{"compound": "Be2Zn3S5 (beryllium zinc sulfide)", "space_group": "R3m", "system": "at 5 GPa", "method": "HSE06", "electron effective mass [m_0]": 0.39}
{"compound": "ZrSiC2", "space_group": "P3m1", "system": "+0.75% biaxial strain in the (0001) plane", "method": "PBEsol", "electron effective mass [m_0]": 0.31}
{"compound": "NaBaTiBiO6", "space_group": "F-43m", "method": "HSE06", "electron effective mass [m_0]": 0.35}
{"compound": "Ca6MoWO12 (calcium molybdenum tungsten oxide)", "space_group": "R-3", "system": "+3% uniaxial strain along [11-20], other dimensions held", "method": "r2SCAN", "remark": "doubtful", "electron effective mass [m_0]": 4.89}
{"compound": "Sr2ZrTiO6", "space_group": "P4/mmm", "system": "on the lattice of Ca2ZrTiO6", "method": "TASK", "remark": "doubtful", "electron effective mass [m_0]": 0.75}
{"compound": "C4H12F4O2Se2Sn2", "space_group": "P-1", "system": "-2.4% uniaxial strain along [100]", "method": "r²SCAN+D3(BJ)", "electron effective mass [m_0]": 1.40}
{"compound": "BaSrZr2O6", "space_group": "Pmm2", "method": "PBEsol", "electron effective mass [m_0]": 0.56}
{"compound": "GaAl4BP6", "space_group": "Cm", "system": "+1% uniaxial strain along [010]", "method": "HSE06", "electron effective mass [m_0]": 0.37}
{"compound": "MgGeO3", "space_group": "Pbca", "system": "-1.5% biaxial strain in the (001) plane", "method": "HSE06", "electron effective mass [m_0]": 0.39}
{"compound": "Pb2NiF6", "space_group": "P-3m1", "system": "on the lattice of Ba2NiF6", "method": "HSE06", "electron effective mass [m_0]": 0.84}
{"compound": "C4H6", "space_group": "C2/m", "system": "-2.25% biaxial strain in the (001) plane, other dimensions held", "method": "rVV10", "electron effective mass [m_0]": 0.67}
{"compound": "C12H36Cl12O6S6Tc3", "space_group": "P-1", "system": "at 3 GPa", "method": "HSE06", "remark": "doubtful", "electron effective mass [m_0]": 4.54}
{"compound": "rhombohedral Al4C3", "space_group": "R-3m", "system": "+2.25% shear strain between [0001] and [11-20]", "method": "r²SCAN+rVV10", "remark": "doubtful", "electron effective mass [m_0]": 0.36}
{"compound": "CsSrBi", "space_group": "P4/nmm", "system": "at 3 GPa", "method": "LDA", "electron effective mass [m_0]": 0.18}
{"compound": "SrCaHf2O6 (strontium calcium hafnium oxide)", "space_group": "I-42m", "method": "PBEsol", "electron effective mass [m_0]": 0.83}
{"compound": "Au2GeSe3", "space_group": "Cmc21", "system": "+0.75% biaxial strain in the (100) plane", "method": "rev-vdW-DF2", "electron effective mass [m_0]": 0.30}